## Sr2SiS4 (Ama2)
GGA-PBEsol results
lowest q = 0 optical phonon frequency ν<sub>opt</sub> (minus sign if imaginary): 43.87 cm-1